HSE06 run on Pb1 Sn1 Te2, thin film exposing the (11-20) face, roughly 9 Å in thickness, corresponding to a {110} face of the cubic parent finished: conduction band minimum below the vacuum level = 3.77 eV